DFT results

crystal; symmetry; system; theory; result
Ca4MgO5; C2/m; -; hybrid DFT (HSE06); calculated least direct gap 6.00 eV
Bi2Ge3Se6; R-3m; no spin; optB86b-vdW; calculated least direct gap 0.28 eV
cubic Bi12ZrO20; I23; -; hybrid DFT (HSE06); calculated least direct gap 3.85 eV
orthorhombic CaCrO3; Pnma; -; hybrid DFT (HSE06); "calculated least direct gap 2.34 eV; density 4.48 g/cm³; energy above competing phases 64 meV/atom"
YInSe2; R-3m; -; hybrid DFT (HSE06); "calculated least direct gap 2.06 eV; calculated band gap with spin-orbit coupling 1.15 eV"
Rb2NaAlO3; P-1; -; hybrid DFT (HSE06); calculated least direct gap 4.39 eV
rhombohedral LiPbCl3; R3c; -; hybrid DFT (HSE06); calculated least direct gap 5.10 eV
CsCaPO4; P21/m; -; hybrid DFT (HSE06); calculated least direct gap 6.66 eV